* MnNi2As [P4/mmm], -0.8% biaxial strain in the (001) plane: MS-B86bl density of electronic states g(E) within roughly 0.4 eV on either side of the Fermi level 0.517 states/eV per atom, spin polarization near E$_{F}$ -6.14 %, largest atomic spin magnetic moment 3.260 μB
* Sc2CrNi9 [P4/mmm], +1.5% uniaxial strain along [001]: PBEsol+SOC density of electronic states g(E) within roughly 0.4 eV on either side of the Fermi level 0.858 states/eV per atom, largest atomic spin magnetic moment 1.164 μB, magnitude of the largest atomic orbital magnetic moment 0.011 μB
* ZrMn2Zn3 [P4/mmm]: DFT-LDA density of electronic states g(E) within roughly 0.4 eV on either side of the Fermi level 0.720 states/eV per atom, largest atomic spin magnetic moment 3.189 μB
* Cu$_{3}$AsS$_{3}$Se [Cm]: r2SCAN meta-GGA density of electronic states g(E) within roughly 0.4 eV on either side of the Fermi level 0.216 states/eV per atom
* Ba$_{2}$InTe$_{4}$ [P2$_{1}$/m]: optPBE-vdW density of electronic states g(E) within roughly 0.4 eV on either side of the Fermi level 0.087 states/eV per atom
* V2Pt2Se5Te3 [P3m1]: r²SCAN+SOC density of electronic states g(E) within roughly 0.4 eV on either side of the Fermi level 0.522 states/eV per atom, largest atomic spin magnetic moment 1.773 μB, magnitude of the largest atomic orbital magnetic moment 0.061 μB
* TaNbBiO7F [Amm2]: rMS-RPBEl density of electronic states g(E) within roughly 0.4 eV on either side of the Fermi level 0.150 states/eV per atom
* Hf$_{2}$Zr$_{2}$CrN$_{5}$ [Immm], spins ferromagnetic: r2SCAN meta-GGA density of electronic states g(E) within roughly 0.4 eV on either side of the Fermi level 0.303 states/eV per atom, spin polarization near E$_{F}$ 6.18 %, largest atomic spin magnetic moment 2.812 μB